According to dielectric-dependent r2SCAN hybrid on r2SCAN geometries, interstitial lanthanum atom at a 90° Shockley partial dislocation in cubic Si (elemental silicon) (space group Fd-3m) (Burgers vector 1/6⟨112⟩, line along ⟨110⟩, glide plane (111), core structure: glide set, with the single-period reconstruction, one defect per 15.4 Å of line) (remark: the same calculation in r2SCAN missed its lab check; the clean core has a lower form, which was corrected for) has an Eb to the dislocation (q = +1, Eb > 0 attractive) of 2.91 eV.
At the dielectric-dependent r2SCAN hybrid on r2SCAN geometries level, Ga_Si at an a-type edge threading dislocation in hexagonal SiC (carborundum) (space group P63mc) (4H form, slip vector 1/3⟨11-20⟩ on (1-100), line sense along [0001], best core structure found by energy, defect repeat distance along the line 10.1 Å) (remark: the same calculation in r2SCAN missed its lab check in Si; may not be converged with the cell's size; a better reconstructed core would probably bind less) shows an Eb to the dislocation (q = -1, Eb > 0 attractive) of 1.39 eV.